Relaxed structures from a DFT study of these cases:
- an O vacancy with 2 N in place of 2 O beside it near the interface of amorphous HfO2 on amorphous In2O3
- an O vacancy near the interface of amorphous HfO2 on amorphous In2O3

They can include metastable forms and reference structures, such as a clean host or a free molecule. Learned potentials proposed many of the starting structures, and made any amorphous part.

A periodic cell (Hf40In52N2O155, charge +6), relaxed in r2SCAN:
249
Lattice="11 0 0 0 11 0 0 0 26.2338" pbc="T T T"
O 10.983 9.487 0.038
Hf 5.388 5.686 0.131
O 9.467 7.214 0.183
O 3.64 6.691 0.298
O 5.867 9.677 0.272
In 9.743 0.173 0.612
O 1.025 0.87 0.563
O 2.389 3.8 0.626
O 7.666 0.931 0.762
O 10.575 4.707 0.915
In 1.67 5.784 0.936
O 2.87 9.919 1.132
In 0.657 2.862 1.269
In 5.623 0.489 1.398
O 6.219 7.358 1.433
In 4.219 8.399 1.483
O 8.609 9.354 1.524
O 3.715 1.528 1.553
O 9.864 1.934 1.846
O 5.269 4.792 1.92
In 10.682 8.415 1.916
In 7.92 2.86 2.015
O 1.583 7.548 2.183
In 2.109 0.281 2.499
O 6.065 2.14 2.65
In 4.188 3.168 2.781
O 1.218 4.998 2.919
In 10.101 5.261 3.049
O 8.046 4.746 3.051
O 0.152 10.269 3.061
O 1.329 2.103 3.228
In 7.403 9.285 3.199
O 5.519 10.226 3.171
In 6.194 6.073 3.325
O 4.243 7.501 3.443
O 9.976 7.287 3.576
In 10.282 1.52 3.906
In 2.295 6.587 3.937
O 8.25 2.034 4.053
O 3.502 4.55 4.248
O 7.123 7.63 4.312
O 10.377 3.647 4.518
O 2.679 10.63 4.489
In 6.329 1.019 4.553
O 4.338 2.009 4.659
In 1.538 3.712 4.672
O 7.862 10.483 4.821
In 4.233 9.11 4.867
In 0.808 9.677 5.002
In 8.169 3.803 5.21
O 6.287 5.115 5.271
In 8.89 7.422 5.431
O 2.232 8.156 5.417
O 10.734 0.519 5.667
O 1.344 5.647 5.698
In 4.777 3.739 5.84
O 9.031 5.481 6.036
O 5.137 10.724 6.137
In 3.216 0.906 6.156
O 6.697 2.514 6.164
O 10.275 8.85 6.255
O 1.828 2.604 6.442
In 8.985 10.576 6.527
O 4.638 7.924 6.62
In 10.785 4.966 7.018
In 6.048 6.339 7.035
In 2.691 6.769 7.118
O 7.593 7.87 7.11
O 4.228 5.207 7.321
O 4.245 2.334 7.477
O 9.872 3.055 7.495
In 0.385 1.508 7.571
O 1.964 10.906 7.646
In 6.048 1.353 7.763
In 5.787 9.329 7.8
O 7.469 10.784 7.99
O 1.597 5.057 8.24
O 10.293 6.675 8.284
In 0.104 8.849 8.284
O 10.217 10.883 8.311
In 2.934 3.554 8.491
O 7.334 5.134 8.571
O 1.81 7.803 8.772
In 8.328 7.055 8.961
O 4.767 10.875 8.974
O 5.926 7.616 9.066
In 8.736 3.429 9.238
O 1.547 2.103 9.417
O 6.714 2.368 9.5
In 2.622 0.174 9.655
O 9.507 8.774 9.708
In 0.735 6.065 9.81
In 8.759 10.784 9.895
In 6.046 4.442 10.061
O 10.329 4.471 10.055
O 4.081 4.135 10.153
O 9.43 1.763 10.578
In 5.715 0.781 10.719
O 6.917 10.05 10.769
In 0.407 2.955 11.029
In 6.044 8.081 11.02
O 7.931 7.084 11.125
O 3.748 0.973 11.24
O 1.332 10.182 11.161
O 7.671 4.186 11.328
O 1.59 4.756 11.536
O 0.354 7.105 11.573
In 9.573 8.203 11.77
In 3.587 5.086 11.932
O 3.458 7.27 11.941
O 5.575 6.053 12.022
O 9.18 10.283 12.088
In 1.834 8.478 12.233
In 8.374 2.524 12.339
O 6.723 1.254 12.482
O 1.161 1.782 12.72
O 10.207 3.595 12.846
In 7.549 5.66 12.828
In 0.024 10.946 12.773
In 0.128 5.441 13.017
O 5.858 8.883 12.978
In 3.333 1.714 13.082
O 4.362 3.521 13.188
In 7.313 10.397 13.204
O 9.324 6.666 13.415
O 0.035 8.906 13.506
Hf 4.589 7.517 13.668
O 9.274 1.562 14.025
O 2.962 8.706 14.067
O 7.218 3.789 14.262
O 1.311 4.062 14.362
O 3.773 5.785 14.427
O 6.361 6.379 14.525
Hf 0.129 2.418 14.585
N 3.915 0.605 14.729
O 0.576 0.323 14.817
O 8.184 9.029 14.772
Hf 5.208 4.272 14.877
O 0.659 6.591 14.918
Hf 10.063 7.883 14.959
O 7.009 0.53 15.206
In 2.367 10.331 15.21
Hf 8.056 2.354 15.541
Hf 2.149 5.336 15.57
O 9.798 3.598 15.71
O 3.479 3.663 15.979
O 4.937 7.981 15.967
O 8.968 6.431 16.155
Hf 5.078 0.908 16.289
O 5.948 2.728 16.264
Hf 7.011 6.811 16.422
Hf 8.061 10.218 16.432
O 9.258 0.837 16.616
O 0.944 2.073 16.582
O 10.027 9.236 16.585
O 5.609 5.347 16.735
O 2.975 7.567 16.661
N 4.089 8.101 16.897
O 1.818 10.038 17.222
Hf 9.424 4.725 17.294
O 1.59 4.817 17.399
O 6.147 10.512 17.354
Hf 0.096 0.434 17.508
O 8.056 3.268 17.487
O 7.587 8.393 17.555
O 3.68 1.045 17.74
Hf 2.523 2.908 17.654
O 0.192 7.051 18.044
Hf 6.263 4.031 18.06
O 7.612 5.689 18.215
Hf 1.727 8.39 18.444
Hf 9.651 8.45 18.488
O 4.418 3.378 18.559
O 10.508 4.243 18.85
O 8.466 10.233 18.849
O 1.471 1.408 18.975
O 0.154 9.656 19.02
O 10.094 1.339 19.098
Hf 6.453 9.617 19.139
O 2.829 6.588 19.177
Hf 1.076 5.6 19.397
O 5.689 7.804 19.481
Hf 2.991 0.152 19.595
O 2.107 3.736 19.666
O 2.973 9.065 19.842
O 9.032 7.248 19.905
O 4.997 10.795 19.866
O 6.107 4.552 20.083
Hf 0.18 2.761 20.156
Hf 7.15 6.448 20.256
Hf 8.689 0.737 20.393
O 7.05 1.886 20.47
Hf 4.11 3.569 20.504
O 0.716 7.43 20.561
Hf 3.959 7.212 20.762
O 3.564 1.62 20.895
O 7.146 10.287 21.029
O 0.258 4.879 21.189
O 9.433 2.577 21.253
O 8.388 5.243 21.365
O 1.744 10.742 21.374
O 3.549 5.175 21.538
Hf 5.616 0.736 21.626
O 5.66 6.699 21.693
Hf 7.451 3.525 21.816
Hf 9.911 6.638 21.852
Hf 1.204 8.893 21.932
O 0.916 2.435 22.049
O 7.877 7.773 21.995
O 5.367 2.86 22.105
O 9.378 0.162 22.189
O 2.969 7.875 22.349
O 10.2 8.629 22.538
O 4.218 10.848 22.733
Hf 2.422 1.088 22.866
Hf 8.154 9.625 22.91
Hf 1.183 4.461 23.057
O 6.545 4.731 23.239
O 0.512 6.479 23.18
Hf 10.174 1.82 23.323
O 6.752 0.248 23.414
O 8.172 2.651 23.43
O 2.965 2.992 23.465
Hf 4.479 4.498 23.49
Hf 6.81 6.728 23.464
O 9.058 6.416 23.826
O 0.779 0.638 23.944
O 1.309 8.972 23.995
O 10.711 3.733 24.142
O 2.647 5.301 24.145
O 6.462 8.722 24.111
O 4.848 6.426 24.257
Hf 2.805 7.316 24.438
Hf 5.106 10.36 24.587
Hf 10.528 7.929 24.714
O 3.168 0.626 24.822
O 8.824 9.214 24.785
O 9.313 1.103 25.014
O 3.607 9.073 25.064
Hf 7.427 1.894 25.165
O 4.934 3.945 25.387
O 5.496 1.218 25.518
O 7.133 6.392 25.527
In 9.204 5.115 25.587
O 1.153 7.066 25.638
Hf 1.797 10.316 25.605
In 3.556 2.412 25.824
O 7.84 3.61 26.178
Hf 7.547 8.328 26.224

A periodic cell (Hf40In52N2O155, charge +5, net moment 1 μB), relaxed in r2SCAN:
249
Lattice="11 0 0 0 11 0 0 0 26.2338" pbc="T T T"
O 10.969 9.548 0.045
Hf 5.397 5.699 0.131
O 9.464 7.264 0.193
O 3.636 6.684 0.314
O 5.844 9.716 0.303
In 9.752 0.245 0.596
O 1.027 0.927 0.57
O 10.743 4.652 0.584
O 7.681 0.98 0.748
In 1.593 5.746 0.845
O 2.55 3.796 0.876
O 2.785 9.861 1.168
In 0.656 2.918 1.342
In 5.655 0.532 1.409
O 6.239 7.388 1.421
In 4.252 8.428 1.402
O 8.595 9.409 1.515
O 3.718 1.457 1.555
O 9.855 1.974 1.902
O 5.341 4.811 1.926
In 10.64 8.428 1.892
In 7.922 2.909 2.011
O 1.474 7.437 2.138
In 2.09 0.263 2.522
O 6.058 2.194 2.656
In 4.157 3.2 2.679
O 0.999 4.875 2.883
O 8.1 4.766 3.081
O 0.13 10.268 3.083
In 7.428 9.325 3.202
O 5.552 10.287 3.203
O 1.285 2.049 3.262
In 6.188 6.119 3.324
O 4.24 7.509 3.362
In 10.074 5.375 3.52
O 9.943 7.47 3.65
In 2.31 6.519 3.797
In 10.232 1.47 3.949
O 8.207 2.046 4.072
O 3.458 4.58 4.16
O 7.064 7.684 4.315
O 2.641 10.595 4.505
In 6.294 1.006 4.569
O 4.276 2.034 4.628
In 1.572 3.632 4.629
O 10.394 3.524 4.796
In 4.216 9.084 4.82
O 7.89 10.473 4.871
In 0.754 9.602 5.023
In 8.024 3.811 5.207
O 6.232 5.12 5.281
O 2.229 8.091 5.262
O 1.247 5.621 5.522
In 8.824 7.59 5.479
O 10.705 0.487 5.709
O 9.127 5.561 5.672
In 4.714 3.72 5.822
In 3.197 0.873 6.139
O 5.092 10.705 6.117
O 6.625 2.504 6.186
O 1.822 2.548 6.421
O 10.301 8.846 6.41
O 4.588 7.909 6.591
In 8.991 10.549 6.613
In 10.718 4.771 6.784
In 2.621 6.69 6.891
In 5.944 6.317 7.109
O 7.533 7.868 7.104
O 4.112 5.172 7.258
O 4.19 2.313 7.499
In 0.368 1.524 7.559
O 1.892 10.818 7.612
O 9.864 3.043 7.668
In 5.737 9.35 7.769
In 6.04 1.426 7.872
O 1.482 4.92 8.035
O 7.414 10.797 8.008
O 10.152 0.019 8.399
O 1.587 7.632 8.403
In 2.887 3.541 8.549
In 0.411 9.294 8.549
O 7.127 5.145 8.55
O 9.794 5.788 8.577
In 8.178 7.111 8.989
O 5.918 7.675 9.045
O 4.747 10.883 8.985
O 1.563 1.968 9.431
In 9.128 3.842 9.44
In 0.657 6.098 9.481
O 9.563 8.688 9.55
In 2.735 0.142 9.619
O 6.452 2.313 9.701
In 8.658 10.739 9.906
In 6.019 4.33 10.113
O 3.897 4.238 10.222
O 9.34 1.776 10.541
O 0.074 4.268 10.53
O 1.457 9.736 10.476
In 5.589 0.747 10.846
O 6.803 10.01 10.801
In 5.812 7.944 11.053
In 0.342 2.196 11.161
O 8.023 4.217 11.228
O 7.932 7.178 11.152
O 0.445 7.045 11.274
O 3.618 0.932 11.398
O 5.779 5.712 11.706
O 3.805 7.433 11.739
In 9.703 8.145 11.675
O 9.22 10.177 11.942
In 3.73 5.271 12.03
In 1.98 8.4 12.046
In 8.359 2.471 12.384
O 6.73 1.193 12.521
In 10.949 5.187 12.45
In 7.641 5.722 12.739
O 0.913 1.013 12.84
O 10.368 3.256 12.882
O 1.878 5.645 12.999
O 6.06 8.644 13.017
In 7.315 10.29 13.065
O 4.433 3.497 13.243
In 3.242 1.739 13.268
O 9.541 6.508 13.354
O 0.159 8.618 13.424
In 10.425 10.561 13.582
O 3.074 8.859 13.853
O 9.253 1.315 14.043
O 1.783 3.221 14.074
O 7.345 3.609 14.125
Hf 4.716 7.768 14.141
O 4.037 5.839 14.3
O 6.541 6.161 14.481
O 8.575 9.317 14.528
Hf 0.223 2.168 14.607
Hf 5.444 4.288 14.8
N 3.789 0.58 14.901
Hf 2.218 5.047 14.915
Hf 10.371 7.564 15.095
O 6.978 0.474 15.201
O 0.492 0.126 15.353
In 2.377 10.134 15.359
O 9.866 3.385 15.499
O 0.284 5.659 15.493
Hf 8.092 2.279 15.581
O 1.374 8.113 15.713
O 5.482 8.237 15.878
O 3.375 3.805 16.058
O 6.011 2.719 16.246
O 8.884 6.49 16.157
Hf 5.174 0.871 16.269
Hf 8.084 10.138 16.355
O 2.674 6.426 16.483
Hf 6.836 6.867 16.454
N 2.309 7.633 16.633
O 9.961 9.034 16.56
O 9.205 0.77 16.692
O 0.981 2.208 16.653
O 5.597 5.274 16.659
Hf 9.835 4.814 16.841
O 8.186 3.594 17.277
O 6.246 10.617 17.449
Hf 0.166 0.47 17.555
O 7.615 8.446 17.612
O 2.059 10.23 17.569
Hf 2.704 2.799 17.654
O 3.81 1.141 17.81
Hf 6.377 4.12 18.061
O 0.151 7.013 18.121
O 7.294 5.925 18.327
Hf 9.584 8.437 18.494
Hf 1.682 8.455 18.538
O 4.52 3.461 18.554
O 10.773 4.321 18.55
O 1.488 1.446 19.023
O 0.084 9.709 18.958
O 8.517 10.218 18.991
O 10.077 1.443 19.059
O 2.789 6.626 19.222
Hf 6.496 9.662 19.173
O 2.143 3.877 19.442
Hf 1.022 5.718 19.499
Hf 3 0.127 19.566
O 5.641 7.902 19.595
O 2.978 9.061 19.945
O 4.988 10.807 19.895
O 9.023 7.238 19.958
Hf 0.195 2.842 20.057
O 6.143 4.542 20.159
Hf 7.103 6.489 20.28
Hf 8.707 0.793 20.393
O 7.056 1.932 20.474
Hf 4.145 3.617 20.481
O 0.689 7.53 20.596
Hf 3.94 7.273 20.773
O 3.583 1.684 20.855
O 0.191 4.925 21.148
O 7.129 10.368 21.08
O 9.467 2.652 21.215
O 1.754 10.784 21.367
O 8.352 5.317 21.454
Hf 5.609 0.788 21.614
O 3.43 5.138 21.577
O 5.595 6.658 21.742
Hf 7.434 3.581 21.82
O 0.991 2.516 21.942
Hf 9.866 6.715 21.881
O 7.832 7.856 22.025
Hf 1.217 8.956 21.975
O 5.353 2.904 22.133
O 9.386 0.215 22.182
O 2.964 7.904 22.392
O 10.191 8.692 22.576
O 4.22 10.9 22.741
Hf 2.428 1.146 22.843
Hf 8.144 9.695 22.927
Hf 1.219 4.519 23.007
O 0.524 6.523 23.153
Hf 10.192 1.89 23.281
O 6.545 4.745 23.305
O 8.175 2.67 23.405
O 6.75 0.296 23.458
O 2.958 3.012 23.547
Hf 4.471 4.527 23.501
Hf 6.792 6.76 23.468
O 9.057 6.498 23.847
O 0.785 0.72 23.902
O 10.715 3.78 24.007
O 1.315 9.047 24.015
O 2.623 5.322 24.213
O 6.458 8.755 24.16
O 4.838 6.453 24.277
Hf 2.813 7.348 24.455
Hf 5.099 10.418 24.594
Hf 10.522 7.999 24.723
O 3.165 0.638 24.833
O 8.821 9.287 24.806
O 9.337 1.184 25
Hf 7.433 1.937 25.144
O 3.622 9.096 25.107
O 4.915 3.968 25.403
O 5.497 1.262 25.532
O 7.135 6.421 25.526
In 9.203 5.15 25.552
O 1.158 7.16 25.632
Hf 1.802 10.347 25.636
In 3.536 2.426 25.834
O 7.835 3.655 26.174
Hf 7.542 8.364 26.214

A periodic cell (Hf40In52N2O155, charge +4), relaxed in r2SCAN:
249
Lattice="11 0 0 0 11 0 0 0 26.2338" pbc="T T T"
O 10.924 9.517 0.048
Hf 5.385 5.632 0.149
O 9.438 7.201 0.19
O 3.646 6.615 0.348
O 5.813 9.652 0.308
O 10.804 4.602 0.496
In 9.741 0.22 0.594
O 1.027 0.885 0.559
O 7.667 0.937 0.745
In 1.621 5.708 0.793
O 2.584 3.741 0.94
O 2.76 9.784 1.179
In 5.644 0.482 1.408
In 0.657 2.89 1.352
In 4.251 8.371 1.385
O 6.262 7.338 1.456
O 8.58 9.363 1.523
O 3.702 1.385 1.57
O 9.842 1.957 1.892
In 10.619 8.385 1.888
In 7.9 2.892 1.993
O 5.369 4.768 1.95
O 1.435 7.367 2.137
In 2.072 0.222 2.512
O 6.041 2.159 2.639
In 4.136 3.168 2.659
O 0.955 4.816 2.867
O 8.101 4.74 3.089
O 0.119 10.231 3.08
In 7.423 9.292 3.21
O 5.55 10.262 3.219
O 1.263 2.005 3.272
In 6.197 6.1 3.334
O 4.231 7.487 3.363
In 10.067 5.367 3.542
O 9.914 7.459 3.661
In 2.305 6.487 3.784
In 10.211 1.449 3.943
O 8.189 2.026 4.057
O 3.436 4.559 4.149
O 7.042 7.671 4.349
O 2.632 10.578 4.508
In 6.283 0.989 4.562
O 4.27 2.026 4.624
In 1.546 3.61 4.617
O 10.366 3.499 4.816
In 4.212 9.069 4.815
O 7.886 10.458 4.872
In 0.745 9.587 5.024
In 8.023 3.791 5.203
O 2.221 8.07 5.248
O 6.229 5.111 5.295
O 1.225 5.608 5.506
In 8.812 7.584 5.499
O 10.694 0.48 5.707
O 9.116 5.553 5.679
In 4.7 3.72 5.811
In 3.187 0.871 6.134
O 5.081 10.701 6.12
O 6.619 2.493 6.176
O 1.814 2.549 6.412
O 10.293 8.845 6.417
O 4.58 7.91 6.602
In 8.979 10.547 6.617
In 10.709 4.775 6.793
In 2.607 6.69 6.884
In 5.942 6.322 7.121
O 7.527 7.875 7.12
O 4.104 5.176 7.253
O 4.178 2.325 7.494
In 0.358 1.538 7.552
O 1.882 10.836 7.611
O 9.858 3.058 7.684
In 5.724 9.359 7.781
In 6.03 1.442 7.872
O 1.482 4.939 8.033
O 7.402 10.81 8.013
O 10.136 0.041 8.397
O 1.565 7.652 8.378
In 2.896 3.567 8.56
O 7.118 5.17 8.576
O 9.78 5.81 8.584
In 0.397 9.317 8.556
In 8.161 7.139 9.025
O 4.735 10.907 8.986
O 5.929 7.701 9.068
O 1.554 2 9.421
In 9.124 3.869 9.457
In 0.652 6.127 9.475
In 2.726 0.18 9.616
O 9.552 8.711 9.561
O 6.45 2.344 9.693
In 8.646 10.768 9.908
In 6.02 4.358 10.149
O 3.901 4.245 10.244
O 9.333 1.822 10.548
O 0.085 4.303 10.533
O 1.436 9.786 10.46
In 5.579 0.784 10.841
O 6.78 10.039 10.809
In 5.758 7.964 11.084
In 0.341 2.233 11.161
O 8.018 4.263 11.246
O 7.917 7.236 11.196
O 0.435 7.078 11.263
O 3.61 1.004 11.388
O 3.716 7.428 11.508
O 5.781 5.753 11.737
In 9.703 8.185 11.706
O 9.208 10.229 11.92
In 3.724 5.348 12.024
In 1.983 8.432 12.011
In 8.352 2.519 12.403
O 6.719 1.237 12.512
In 10.972 5.236 12.455
O 0.911 1.065 12.844
In 7.657 5.78 12.773
O 10.377 3.309 12.879
O 1.894 5.715 13.028
O 5.948 8.7 13.035
In 7.268 10.309 13.04
In 3.279 1.82 13.265
O 4.43 3.599 13.268
O 9.58 6.542 13.379
O 0.172 8.684 13.399
In 10.38 10.62 13.577
O 3.091 8.891 13.78
O 9.245 1.389 14.051
O 1.805 3.295 14.073
O 7.341 3.654 14.147
Hf 4.722 7.855 14.343
O 4.051 5.931 14.361
O 6.557 6.221 14.519
O 8.592 9.4 14.46
Hf 0.23 2.236 14.598
Hf 5.469 4.354 14.828
N 3.792 0.639 14.891
Hf 2.26 5.083 14.937
Hf 10.491 7.662 15.137
O 6.959 0.509 15.186
In 2.321 10.209 15.227
O 0.441 0.218 15.333
O 9.869 3.444 15.495
Hf 8.102 2.296 15.611
O 0.415 5.735 15.579
O 1.241 8.441 15.893
O 5.832 8.445 15.876
O 3.395 3.859 16.082
O 8.962 6.502 16.181
Hf 5.188 0.9 16.269
O 6.011 2.759 16.264
Hf 8.048 10.113 16.316
N 3.277 7.686 16.355
Hf 6.97 6.89 16.502
O 0.985 2.287 16.642
O 9.852 9.026 16.56
O 9.164 0.76 16.703
O 5.63 5.352 16.683
O 2.825 6.567 16.687
Hf 9.88 4.829 16.876
O 8.202 3.623 17.291
O 2.161 10.397 17.432
Hf 0.184 0.5 17.531
O 6.331 10.727 17.512
Hf 2.713 2.826 17.675
O 7.676 8.476 17.701
O 3.891 1.218 17.838
Hf 1.833 8.384 17.921
Hf 6.367 4.139 18.075
O 0.235 7.014 18.101
O 7.333 5.918 18.355
Hf 9.681 8.453 18.548
O 4.484 3.569 18.556
O 10.765 4.366 18.609
O 0.266 9.672 18.736
O 1.497 1.455 18.993
O 10.093 1.444 19.074
O 8.643 10.177 19.144
Hf 6.581 9.695 19.186
Hf 2.984 0.067 19.439
O 2.886 6.479 19.352
O 2.116 3.865 19.458
O 5.716 7.936 19.535
O 2.999 9.016 19.532
Hf 1.032 5.777 19.569
O 4.965 10.725 19.916
O 9.032 7.22 19.972
Hf 0.216 2.852 20.067
O 6.149 4.514 20.174
Hf 7.094 6.476 20.294
Hf 8.723 0.808 20.431
O 7.044 1.914 20.482
Hf 4.107 3.598 20.511
Hf 3.964 7.515 20.616
O 0.562 7.468 20.693
O 3.599 1.655 20.818
O 7.113 10.375 21.114
O 9.481 2.633 21.248
O 0.182 4.894 21.186
O 1.81 10.685 21.288
O 8.339 5.281 21.449
Hf 5.568 0.767 21.595
O 5.477 6.638 21.664
Hf 7.402 3.559 21.824
O 3.202 4.806 21.812
O 1.015 2.47 21.949
Hf 9.857 6.652 21.889
O 7.758 7.813 22.015
Hf 1.121 8.941 21.965
O 9.381 0.175 22.204
O 5.325 2.861 22.158
O 2.902 7.924 22.28
O 10.117 8.643 22.61
O 4.214 10.855 22.739
Hf 2.414 1.075 22.832
Hf 8.106 9.654 22.932
Hf 1.256 4.481 23.022
O 0.543 6.485 23.219
Hf 10.184 1.86 23.28
O 6.481 4.728 23.277
O 8.15 2.655 23.414
Hf 6.683 6.739 23.443
O 6.739 0.274 23.502
Hf 4.418 4.434 23.55
O 2.929 2.877 23.717
O 0.765 0.647 23.853
O 9.037 6.445 23.85
O 10.682 3.738 23.991
O 1.275 9.015 23.989
O 6.401 8.729 24.122
O 4.749 6.398 24.224
O 2.559 5.238 24.368
Hf 2.747 7.295 24.358
Hf 5.06 10.365 24.594
Hf 10.483 7.947 24.736
O 3.141 0.514 24.843
O 8.773 9.236 24.818
O 9.322 1.143 24.994
Hf 7.404 1.863 25.124
O 3.595 8.989 25.09
O 5.46 1.205 25.548
O 4.912 3.902 25.451
In 9.252 5.022 25.451
O 7.055 6.413 25.487
Hf 1.79 10.241 25.649
O 1.174 7.214 25.661
In 3.49 2.34 25.841
O 7.839 3.61 26.152
Hf 7.53 8.299 26.224

A periodic cell (Hf40In52N2O155, charge +5, net moment 1 μB), relaxed in r2SCAN:
249
Lattice="11 0 0 0 11 0 0 0 26.2338" pbc="T T T"
O 10.959 9.552 0.034
Hf 5.382 5.7 0.122
O 9.452 7.264 0.186
O 3.628 6.689 0.307
O 5.828 9.714 0.296
In 9.742 0.243 0.587
O 1.022 0.929 0.556
O 10.723 4.67 0.609
O 7.672 0.98 0.741
In 1.59 5.757 0.838
O 2.538 3.801 0.857
O 2.782 9.868 1.149
In 0.652 2.919 1.325
In 5.648 0.53 1.404
O 6.236 7.391 1.424
In 4.241 8.428 1.394
O 8.59 9.41 1.508
O 3.714 1.464 1.552
O 9.853 1.973 1.889
O 5.339 4.812 1.917
In 10.639 8.431 1.881
In 7.921 2.909 1.998
O 1.477 7.448 2.137
In 2.087 0.265 2.506
O 6.06 2.194 2.649
In 4.162 3.201 2.675
O 1.016 4.886 2.882
O 8.102 4.766 3.072
O 0.132 10.27 3.077
O 1.285 2.053 3.249
In 7.429 9.321 3.196
O 5.557 10.29 3.202
In 6.19 6.123 3.314
O 4.241 7.511 3.357
In 10.079 5.371 3.491
O 9.94 7.464 3.633
In 2.313 6.523 3.793
In 10.237 1.468 3.938
O 8.214 2.047 4.06
O 3.467 4.579 4.157
O 7.065 7.684 4.317
O 2.651 10.597 4.492
In 6.306 1.007 4.558
O 4.288 2.034 4.623
In 1.578 3.632 4.62
O 10.4 3.528 4.781
In 4.227 9.086 4.814
O 7.903 10.474 4.861
In 0.768 9.605 5.014
In 8.036 3.815 5.192
O 6.241 5.122 5.27
O 2.242 8.093 5.263
O 1.264 5.621 5.524
In 8.836 7.587 5.467
O 10.716 0.49 5.701
O 9.138 5.561 5.67
In 4.725 3.721 5.814
In 3.211 0.874 6.127
O 5.108 10.707 6.111
O 6.639 2.509 6.173
O 1.837 2.549 6.413
O 10.317 8.842 6.399
O 4.608 7.91 6.587
In 9.007 10.545 6.602
In 10.732 4.775 6.779
In 2.639 6.688 6.888
In 5.967 6.319 7.096
O 7.555 7.872 7.101
O 4.132 5.173 7.255
O 4.206 2.308 7.493
In 0.387 1.52 7.551
O 1.91 10.816 7.602
O 9.89 3.041 7.661
In 5.763 9.349 7.758
In 6.061 1.425 7.853
O 1.501 4.921 8.035
O 7.436 10.796 8
O 10.175 0.01 8.391
O 1.614 7.63 8.406
In 2.905 3.54 8.541
O 7.151 5.159 8.537
In 0.43 9.287 8.541
O 9.818 5.784 8.582
In 8.204 7.111 8.988
O 5.946 7.681 9.045
O 4.769 10.883 8.976
O 1.583 1.962 9.431
In 9.172 3.829 9.441
In 0.68 6.1 9.484
In 2.759 0.142 9.603
O 9.596 8.671 9.56
O 6.487 2.317 9.679
In 8.694 10.723 9.902
In 6.058 4.331 10.097
O 3.938 4.221 10.207
O 9.365 1.764 10.541
O 0.107 4.257 10.523
O 1.487 9.738 10.468
In 5.612 0.757 10.818
O 6.836 10.023 10.791
In 5.834 7.929 11.05
In 0.369 2.165 11.171
O 8.06 4.216 11.22
O 7.955 7.178 11.165
O 0.485 7.054 11.286
O 3.643 0.923 11.394
O 5.814 5.697 11.707
O 3.825 7.422 11.732
In 9.731 8.126 11.709
O 9.262 10.158 11.935
In 3.765 5.268 11.999
In 2.012 8.415 12.035
In 8.379 2.469 12.378
In 10.964 5.177 12.432
O 6.726 1.216 12.51
In 7.692 5.716 12.745
O 0.9 0.967 12.857
O 10.399 3.24 12.87
O 1.915 5.569 12.962
O 6.027 8.68 12.989
In 7.311 10.307 13.021
In 3.288 1.699 13.274
O 4.411 3.517 13.273
O 9.606 6.496 13.374
O 0.211 8.607 13.51
In 10.387 10.532 13.632
O 3.044 8.793 13.879
O 9.25 1.329 14.048
O 1.807 3.158 14.044
O 7.358 3.618 14.114
Hf 4.74 7.779 14.153
O 4.043 5.856 14.342
O 6.567 6.171 14.459
O 8.539 9.422 14.495
Hf 0.216 2.147 14.6
Hf 5.476 4.301 14.8
N 3.792 0.535 14.916
Hf 2.269 4.93 14.85
O 6.963 0.534 15.223
Hf 10.561 7.571 15.202
O 0.477 0.138 15.383
In 2.35 10.106 15.355
O 9.883 3.418 15.468
Hf 8.098 2.297 15.589
O 0.468 5.665 15.566
O 5.606 8.272 15.842
O 3.412 3.749 16.044
O 1.352 8.306 16.104
O 8.97 6.475 16.157
Hf 5.166 0.9 16.285
O 6.026 2.756 16.26
Hf 8.059 10.157 16.34
Hf 6.923 6.869 16.431
O 9.895 9.017 16.532
O 0.975 2.252 16.647
O 5.624 5.315 16.641
O 2.916 6.291 16.644
N 3.069 7.457 16.578
O 9.198 0.783 16.7
Hf 9.875 4.795 16.853
O 8.208 3.622 17.277
O 6.237 10.636 17.46
Hf 0.176 0.508 17.56
O 7.617 8.458 17.616
O 2.159 10.326 17.593
Hf 2.701 2.813 17.681
O 3.856 1.212 17.847
Hf 6.378 4.146 18.057
O 0.138 6.996 18.099
O 7.301 5.941 18.321
Hf 1.69 8.435 18.266
O 4.487 3.575 18.541
Hf 9.573 8.441 18.495
O 10.751 4.328 18.591
O 0.139 9.678 18.845
O 1.48 1.463 19.014
O 8.536 10.205 19.022
O 10.072 1.439 19.069
O 2.735 6.626 19.182
Hf 6.49 9.661 19.173
Hf 2.969 0.085 19.538
O 2.119 3.884 19.466
Hf 0.983 5.743 19.54
O 5.614 7.903 19.553
O 2.894 9.027 19.842
O 4.953 10.764 19.901
O 8.999 7.246 19.95
Hf 0.186 2.847 20.075
O 6.145 4.549 20.154
Hf 7.082 6.497 20.279
Hf 8.685 0.804 20.396
O 7.029 1.938 20.457
Hf 4.126 3.626 20.479
O 0.593 7.482 20.649
Hf 3.905 7.298 20.72
O 3.578 1.685 20.839
O 7.108 10.379 21.076
O 9.443 2.654 21.216
O 0.168 4.9 21.181
O 1.746 10.778 21.34
O 8.335 5.322 21.443
Hf 5.576 0.792 21.596
O 3.421 5.152 21.563
O 5.564 6.699 21.718
Hf 7.416 3.586 21.813
Hf 9.843 6.717 21.884
Hf 1.187 8.953 21.939
O 0.965 2.503 21.955
O 7.812 7.862 22.015
O 5.337 2.91 22.129
O 9.37 0.217 22.179
O 2.933 7.911 22.349
O 10.166 8.698 22.58
O 4.203 10.899 22.735
Hf 2.416 1.142 22.829
Hf 8.126 9.698 22.926
Hf 1.19 4.512 23.028
O 0.488 6.507 23.19
Hf 10.175 1.884 23.28
O 6.518 4.762 23.282
O 8.16 2.683 23.405
O 6.734 0.307 23.454
O 2.938 3.014 23.535
Hf 4.448 4.532 23.491
Hf 6.76 6.773 23.456
O 9.026 6.502 23.848
O 0.774 0.708 23.893
O 10.697 3.766 24.037
O 1.3 9.045 23.986
O 6.441 8.767 24.148
O 2.606 5.324 24.214
O 4.813 6.461 24.259
Hf 2.791 7.356 24.427
Hf 5.085 10.423 24.586
Hf 10.508 7.998 24.714
O 3.153 0.643 24.822
O 8.804 9.289 24.804
O 9.318 1.174 24.991
Hf 7.417 1.934 25.134
O 3.606 9.097 25.083
O 4.904 3.972 25.391
O 5.483 1.264 25.532
In 9.196 5.147 25.543
O 7.108 6.431 25.515
O 1.158 7.186 25.635
Hf 1.789 10.344 25.613
In 3.527 2.426 25.827
O 7.827 3.655 26.165
Hf 7.532 8.364 26.209
